When TaF5 adsorbed on Si(100)-(2×1), with one Cl on each dimer atom (coverage 0.85 per nm², intact) is calculated with HSE06-D3//r2SCAN+rVV10 (remark: not checked against measurements; counts from the monomer, though the vapour can be largely dimers; at best metastable, as a reacted form is lower in r2SCAN+rVV10), the adsorption energy E_ads (negative = exothermic) is -0.30 eV.

We ran r2SCAN+rVV10//rev-vdW-DF2 on Si₃H₈ on Si-terminated CoSi₂(111) with a preadsorbed PF₃ density of 1.8 × 10¹⁴ cm⁻² (surface cell area 1.12 nm²) (remark: the same calculation in rev-vdW-DF2 missed its lab check on clean surfaces) and found that its E_ads (negative if bound) is -0.58 eV and its adsorption energy difference from the bare surface (positive if weaker) is -0.08 eV.

When NH₂ adsorption on GaN(0001) with Cl coverage of three quarters relative to the top Ga atoms (adsorbed without dissociation, 0.95/nm²) is calculated with rev-vdW-DF2//r2SCAN+rVV10 (remark: not checked against measurements; distant slab atoms move, so it may depend on the cell's size; the slab has an unscreened polarization field), the adsorption energy E_ads (negative = exothermic) is -1.56 eV.

We ran rev-vdW-DF2//r2SCAN+rVV10 on adsorbed O₂ on an unsupported MoSe₂ monolayer (adsorbed without dissociation, 0.66/nm²) (remark: not checked against measurements; at best metastable, as a reacted form is lower in r2SCAN+rVV10) and found that its adsorption energy E_ads (negative = exothermic) is -0.09 eV.

When N₂O on Ru(0001) with 1.9 chd nm⁻² preadsorbed (1.59 nm² cell, chd: 1,3-cyclohexadiene) is calculated with RPBE//rev-vdW-DF2 (remark: the same calculation in rev-vdW-DF2 missed its lab check on clean surfaces), the E_ads (negative if bound) is -0.38 eV.

We ran optB88-vdW//rev-vdW-DF2 on adsorbed Al(CH₃)₃ on Mo(110) with preadsorbed O at 10.7 atoms/nm² (surface cell area 1.12 nm²) (remark: the same calculation in rev-vdW-DF2 missed its lab check on clean surfaces; an adsorbed state may be short-lived; it may split as it lands; the layer has a lower arrangement that the search missed) and found that its E_ads (negative if bound) is -1.69 eV.

We ran r2SCAN+rVV10//rev-vdW-DF2 on PF₃-precovered Rh(111) (3.0 PF₃ per nm²) with adsorbed N₂H₄ (surface cell area 1.01 nm²) (remark: the same calculation in rev-vdW-DF2 missed its lab check on clean surfaces; the slab's lower magnetic state isn't used) and found that its E_ads (negative if bound) is -2.00 eV and its adsorption energy difference from the bare surface (positive if weaker) is -0.24 eV.

We ran rev-vdW-DF2 on Al(CH₃CH(CH₂)CH₃)2Cl on Al-terminated Ni₂Al₃(101̄1) (remark: this method missed its lab check) and found that its E_ads (negative if bound) is -1.98 eV and its ΔE_form (ref. Al(s), CH₄(g), HCl(g), H₂(g)) is 2.03 eV.

When GeH₄-adsorbed hydroxylated wurtzite ZnO(0001) slab with 5.6 bridging OH/nm² (adsorbed without dissociation, 0.92/nm²) is calculated with r2SCAN+rVV10 (remark: not checked against measurements; the slab has an unscreened polarization field), the adsorption energy E_ads (negative = exothermic) is -0.39 eV.

When SiHBr₃ on the Si-terminated (110) surface of Mo₅Si₃ is calculated with r2SCAN+rVV10//rev-vdW-DF2 (remark: the same calculation in rev-vdW-DF2 missed its lab check), the E_ads (negative if bound) is -0.54 eV and the ΔE_form with HBr, SiH₄ and H₂ gases as the energy reference is -2.94 eV.

When B₂H₆ on clean In₀.₅Ga₀.₅As(110) (adsorbed without dissociation, 0.69/nm²) is calculated with r2SCAN+rVV10 (remark: this method missed its lab check; the alloy is an ordered stand-in), the adsorption energy E_ads (negative = exothermic) is -0.34 eV.

We ran ωB97M-V//r2SCAN+rVV10 on aniline adsorbed on bare tetragonal SrTiO3(001), TiO2-ended (coverage 0.83 per nm², intact) (remark: the real surface's reconstruction is left out) and found that its adsorption energy E_ads (negative = exothermic) is -1.64 eV.